Calculated properties

Calculations on oxygen transfer from adsorbed MoO2Cl2 to the Si-terminated (10-11) surface of hexagonal MoSi2 to form adsorbed MoOCl2 with rev-vdW-DF2 (remark: this method puts whole depositions too far uphill) yield a ΔEr (each adsorbed species calculated separately) of -0.46 eV.
With rev-vdW-DF2, we obtain for the elementary step CH3C(O)NCH2* + O* → CH3C(O)NCH* + OH* on Co(0001) (remark: not checked against measurements) a ΔEr (each adsorbed species calculated separately) of 0.23 eV.
With rev-vdW-DF2, we obtain for the reaction Ru(PhEt)* → Ru* + PhEt* on Ru(10-11) (PhEt: ethylbenzene) (remark: this method puts whole depositions too far uphill) a ΔEr (each adsorbed species calculated separately) of -0.41 eV.
Calculations on the elementary step CH3OH* + Br* → CH3O* + HBr* on Mo(111) with rev-vdW-DF2 (remark: not checked against measurements) yield a ΔEr (each adsorbed species calculated separately) of 1.38 eV.
With ωB97M-V//r2SCAN+rVV10, we obtain for the reaction [C4H9O3P]H* + Hf(MeCp)2Me(OMe) → [C4H9O3P]Hf(MeCp)2(OMe)* + CH4 (Hf(MeCp)2Me(OMe) = methoxo(methyl)bis(methylcyclopentadienyl)hafnium) at a full inhibitor layer of butylphosphonic acid (bound by BuPO3H2 + OH* → PC4H10O3* + H2O; 3.3 per nm²), less one molecule per cell, on amorphous HfO2 with 6.7 OH per nm² (1.19 nm² cell) (remark: not checked against measurements; one patch of a glass that a learned potential made) a reaction energy before product desorption, relative to the separated reactants of -2.57 eV and an E(separated products) − E(separated reactants) of -2.33 eV.
With optB88-vdW//rev-vdW-DF2, we obtain for the reaction Ni(cyclo[CCHCHCHCH])(NO)* → Ni(NO)* + cyclo[CCHCHCHCH]* on Ni/Si-terminated NiSi(111) (remark: this method puts whole depositions too far uphill) a ΔEr (each adsorbed species calculated separately) of -0.01 eV.
With PBE0-D3(BJ) on r2SCAN+rVV10 geometries, we obtain for the reaction Si-O + H2O → Si-OH + H-O of one molecule with one Si-O bond in phosphosilicate glass (PSG) with P:Si = 1:8 (Si32P4O74 model) (lowest among the bonds of this kind examined) (remark: the same calculation in r2SCAN+rVV10 missed its lab check on reaction energies; the glass is a bond-switching model) a reaction energy ΔE referenced to the isolated molecule and the bare glass, negative if favorable of -0.82 eV.
With optB88-vdW//rev-vdW-DF2, we obtain for the reaction CH3NCH* → CH2NCH* + H* on Si-terminated IrSi(011) (axes b < a < c) (remark: not checked against measurements) a ΔEr (each adsorbed species calculated separately) of 0.77 eV.
Calculations on the detachment of a ligand from Rh(acac)3* to form Rh(acac)2* and acac* on the (111) facet of rhodium (acac: acetylacetonate) with RPBE//rev-vdW-DF2 (remark: this method puts whole depositions too far uphill) yield a ΔEr (each adsorbed species calculated separately) of -0.33 eV.
Calculations on the etch step (*N)2Si(OH)2 + H2O(g) → (*N)Si(OH)3 + *NH (H2O breaking the Si-N back bond; once the site has reacted with 1 H2O) on amorphous Si3N4 with 4.3 NH2 and 4.3 NH per nm² (at the Si that starts bonded to O at 1.63, O at 1.66, N at 1.75 and N at 1.79 Å, whose 1.75 Å bond breaks, 1.16 nm² cell) with rev-vdW-DF2//r2SCAN+rVV10 (remark: not checked against measurements; its edge-sharing tetrahedra may be unusually reactive; one patch of a glass that a learned potential made; one site of one small amorphous model; the surface is metastable, as it has a lower form) yield a product energy minus the sum of the isolated reactant energies of 0.24 eV.
With optB88-vdW//r2SCAN+rVV10, we obtain for the reaction O-H* + WCl5 → O-WCl4* + HCl at a full inhibitor layer of (dimethylamino)trimethylsilane (bound by SiMe3(NMe2) + H* → SiC3H9* + C2H7N; 2.7 per nm²), less one molecule per cell, on amorphous Al2O3 with 7.2 OH/nm² (1.11 nm² supercell) (remark: not checked against measurements; one patch of a glass that a learned potential made; the slab has a lower form) a reaction energy before product desorption, relative to the separated reactants of -2.11 eV and an E(separated products) − E(separated reactants) of -1.59 eV.
Calculations on the reaction O-SiH2(NEt2)* + NH2 → O-SiH(NEt2)* + NH3 (hydrogen abstraction by a radical; following O-H* + SiH2(NEt2)2 → O-SiH2(NEt2)* + HNEt2; the grafted Si is bonded to one O of the surface) on α-cristobalite SiO2(101) surface with 4.9 single silanol groups/nm² (1.63 nm² supercell) with rev-vdW-DF2//r2SCAN+rVV10 (remark: not checked against measurements) yield a net energy change from isolated reactants to isolated products of -0.91 eV, an energy of reaction with all products still adsorbed, relative to the isolated reactants of -1.44 eV and an E_des of the gas-phase product of 0.53 eV.
Calculations on the reaction Ru(tmm)(CO)3 → Ru(tmm)(CO)2* + CO* (Ru(tmm)(CO)3 = tricarbonyl(trimethylenemethane)ruthenium) at a full inhibitor layer of ethanethiol (bound by EtSH → C2H5S* + ½ H2; 6.1 per nm²) on bare Cu(111) (1.48 nm² cell) with rev-vdW-DF2//r2SCAN+rVV10 (remark: not checked against measurements; a surface atom is drawn up, over an unknown barrier) yield a reaction energy before product desorption, relative to the separated reactants of 1.44 eV.
Calculations on the elementary step CH3OH* + * → CH3O* + H* on Ir(111) with optB88-vdW//rev-vdW-DF2 (remark: not checked against measurements) yield a ΔEr (each adsorbed species calculated separately) of 0.17 eV.
Calculations on the reaction Al(iPr-amd)(CH3)2* → Al(iPr-amd)(CH3)* + CH3* on Al/Ni-terminated NiAl(110) (iPr-amd: N,N'-diisopropylacetamidinate) with r2SCAN+rVV10//rev-vdW-DF2 (remark: this method puts whole depositions too far uphill) yield a ΔEr (each adsorbed species calculated separately) of -0.68 eV.
Calculations on the reaction Al(C2H5)3* → Al(C2H5)2* + C2H5* on Al/Co-terminated CoAl(110) with optB88-vdW//rev-vdW-DF2 (remark: this method puts whole depositions too far uphill) yield a ΔEr (each adsorbed species calculated separately) of -0.42 eV.
With ωB97M-V//r2SCAN+rVV10, we obtain for the reaction Mg(C5H5)2(g) + H* → MgC5H5* + C5H6(g) (exchange with a surface group; the molecule's C atom bonds to the surface group's H atom, and the rest of the molecule stays on the surface) at a surface N adatom on H-covered 2×2 AlN(0001) with adsorbed N adatoms (1.00 nm² surface cell) (remark: not checked against measurements) an E(separated products) − E(separated reactants) of 0.51 eV, an E(adsorbed products) − E(separated reactants), before desorption of -0.26 eV and a desorption energy of the gas-phase product of 0.76 eV.
With rev-vdW-DF2, we obtain for ScHCl2* + H* → ScCl2* + H2* on Al3Sc(111) (Al/Sc termination) (remark: this method puts whole depositions too far uphill) a ΔEr (each adsorbed species calculated separately) of 0.48 eV.
With rev-vdW-DF2, we obtain for CNH* → NH* + C* on Al-terminated γ-TiAl(110) (remark: not checked against measurements) a ΔEr (each adsorbed species calculated separately) of -0.99 eV.
Calculations on the reaction Cl* + H* → HCl(g) (recombinative desorption) at neighbouring atoms of two dimers in one row (Si-Cl and Si-H) on Si(001)-(2×1) with all other surface sites capped by H (2.36 nm² surface cell) with rev-vdW-DF2//r2SCAN+rVV10 (remark: not checked against measurements) yield an E_rxn to fully separated products of 3.10 eV.
With r2SCAN+rVV10//rev-vdW-DF2, we obtain for the reaction Me-amd* → CH3NC(CH3)NCH2* + H* on Al-terminated θ-CuAl2(001) (Me-amd: N,N'-dimethylacetamidinate) (remark: not checked against measurements) a ΔEr (each adsorbed species calculated separately) of 0.15 eV.
Calculations on the reaction BBB* → B2* + B* on Si-terminated MnP-type RhSi(011) (axes b < a < c) with optB88-vdW//rev-vdW-DF2 (remark: not checked against measurements) yield a ΔEr (each adsorbed species calculated separately) of 0.71 eV.
With rev-vdW-DF2, we obtain for the reaction Ti(CH3CH(CH3)OH)(CH3CH(CH3)O)N* → Ti(CH3CH(CH3)O)N* + CH3CH(CH3)OH* on N/Ti-terminated TiN(100) (remark: this method puts whole depositions too far uphill) a ΔEr (each adsorbed species calculated separately) of 0.83 eV.
Calculations on H loss from NH3* to give NH2* and H* on the N-terminated (10-11) facet of epsilon-TaN with rev-vdW-DF2 (remark: not checked against measurements) yield a ΔEr (each adsorbed species calculated separately) of -1.23 eV.
Calculations on the H-loss step HCN* → CN* + H* on the ScSi(010) slab (Sc/Si-terminated, bulk cell edges c < a < b) with r2SCAN+rVV10//rev-vdW-DF2 (remark: not checked against measurements; the program warned about an electronic state) yield a ΔEr (each adsorbed species calculated separately) of -0.69 eV.
With RPBE//rev-vdW-DF2, we obtain for the reaction Ru(acac)* → Ru(CH3C(O)CC(CH3)O)* + H* on Al-terminated RuAl(100) (acac: acetylacetonate) (remark: this method puts whole depositions too far uphill) a ΔEr (each adsorbed species calculated separately) of 0.67 eV.
With r2SCAN+rVV10//rev-vdW-DF2, we obtain for the surface step NiCl2* + Si* ⟶ NiCl* + SiCl* on NiSi2(111) terminated by Si (remark: this method puts whole depositions too far uphill) a ΔEr (each adsorbed species calculated separately) of -0.54 eV.